Calculated properties

Task: estimate the DFT-PBE result for a (100)-oriented surface of umangite (Cu₃Se₂) (6.2 Å thick film).
Answer: work function Φ 5.21 eV

Q: What does DFT-PBEsol give for the (101) surface of Co2B (I4/mcm) (8.0 Å film)?
A: The work function Φ is 4.82 eV.

Q: What does DFT-PBE give for ordered NiGe₀.₅Si₀.₅(010) surface (Pmn2₁, #31) (16.0 Å thick film)?
A: The work function Φ is 4.63 eV.

Q: What does rev-vdW-DF2 give for a sheet of HfTe₂ (P3̄m1, #164) (5 ML)?
A: The work function Φ is 4.95 eV.

Task: estimate the DFT (LDA) result for chalcopyrite-type ZnSnP₂(110) surface (5.9 Å thick film).
Answer: work function Φ 5.33 eV

Q: What does PBE+D3(BJ) give for a sheet of WSSe (R3m, #160) (5 ML) (remark: doubtful)?
A: The work function Φ is 5.58 eV.

Task: estimate the DFT (LDA) result for the (100) surface of Sc2InN3 (C2/m) (4.7 Å film).
Answer: work function Φ 4.57 eV

Task: estimate the DFT-PBE result for the (110) surface of TaCo2Al (P4/mmm) (9.8 Å film).
Answer: work function Φ 4.23 eV

Task: estimate the DFT-PBEsol result for the (0001) surface of D019 Fe3Ga (P63/mmc) (8.2 Å film).
Answer: work function Φ 4.96 eV

Task: estimate the DFT-PBE result for a sheet of ordered Zr₀.₅Ti₀.₅Se₂.
Answer: work function Φ 5.32 eV

Task: estimate the DFT (LDA) result for Li₂VO₂F(100) surface (C2/m, #12) (8.8 Å thick film).
Answer: work function Φ 3.47 eV

Q: What does DFT-PBE give for a (100) film of AlSnN₂Br (roughly 7 angstroms thick, using the ordered phase's crystallographic axes, outermost bromine atoms replaced by chlorine)?
A: The work function Φ is 5.31 eV.

Task: estimate the DFT-r2SCAN result for a (0001) film of Au₂InGa₂ (roughly 13 angstroms thick, using the ordered phase's crystallographic axes, outermost gallium atoms replaced by tin).
Answer: work function Φ 4.24 eV

Experiment gives the (111) surface of Fe (Im-3m) a work function of 4.81 eV (bcc, single crystal, (111) face, photoemission).
Q: What does DFT-PBEsol give for bcc Fe(111) surface (12.1 Å thick film)?
A: The work function Φ is 4.07 eV.

Task: estimate the DFT-PBE result for L1₀-ordered AgAu(101) surface (9.6 Å thick film).
Answer: work function Φ 4.84 eV

Task: estimate the DFT-PBE result for the (100) surface of CoAl (Pmmn) (8.0 Å film).
Answer: work function Φ 4.33 eV

Q: What does DFT-PBEsol give for a (001)-oriented surface of maslovite (PtBiTe) (10.2 Å thick film)?
A: The work function Φ is 4.29 eV.

Q: What does RPBE give for the (010) surface of Ca2WN2 (C2/m) (10.3 Å film)?
A: The work function Φ is 2.16 eV.

Q: What does DFT-r2SCAN give for ordered Zr₀.₅Ti₀.₅C(010) surface (Pmmn, #59) (9.0 Å thick film)?
A: The work function Φ is 4.11 eV.

Q: What does DFT-PBEsol give for the (010) surface of Ca2AgGa (Amm2) (8.2 Å film)?
A: The work function Φ is 3.13 eV.

Task: estimate the DFT (LDA) result for a sheet of CuSnO2 (P4mm) (3 layers) (remark: doubtful).
Answer: work function Φ 4.85 eV

Task: estimate the LAK result for As substituting for S (next to 6 Ge) in a sheet of Sc2Ge2S5 (20% As).
Answer: work function Φ 7.00 eV

Task: estimate the DFT-r2SCAN result for TiAl3-type VPt₃(100) surface (3.8 Å thick film) (remark: doubtful).
Answer: work function Φ 5.42 eV

Task: estimate the DFT-PBE result for PtPd₂Ni₃Si₃(010) surface (Amm2, #38) (10.6 Å thick film).
Answer: work function Φ 4.73 eV